Simulation summary

- SnGeSi2O8 (Pm), -0.75% equibiaxial strain in (001): DFT (PBEsol) hole effective mass (harmonic mean over directions) 1.464 m₀, strain energy per atom 1.252 meV/atom, average of the two in-plane principal stresses (tension taken as positive) -2.844 GPa
- HfSnSi2O8 (I-4m2): SevenNet-l3i5 (machine-learned potential) volume 11.0 Å^3/atom